AgAuSn(100) surface in I4mm, #107, 7.3 Å slab by revPBE → work function 4.06 eV
tungsten carbide (WC) in Cmcm, #63, (001) surface plane, 7.4 Å slab by PBEsol → work function 4.61 eV [measured: WC (P-6m2): work function 4.3 eV (approximate value)]
MoPt, (001) slab, thickness ≈ 10 Å, indexed as {10-10} in the underlying hexagonal cell, Ag substituted for the outermost Pt by vdW-DF-cx → work function 4.73 eV
rhenium (Re) in P6₃/mmc, #194, (101̄0) surface plane, 9.6 Å slab by PBEsol → work function 4.54 eV [measured: Re (hexagonal, P63/mmc): work function 4.8 eV]
tin monoselenide (SnSe), (001) slab, ca. 12 Å thick, outermost selenium exchanged for tellurium by rev-vdW-DF2 (remark: doubtful) → work function 4.00 eV
tetragonal lanthanum dicarbide(110) surface, 11.0 Å slab by PBEsol → work function 2.53 eV
TiGeSi(001) surface in C2/c, #15, 4.3 Å slab by revPBE → work function 3.52 eV
In₂Al₂Se₃Te₃, Br substitutional on Te (next to 1 Al and 2 In) in a sheet, substituted fraction x = 1/6 by BLYP → work function 4.50 eV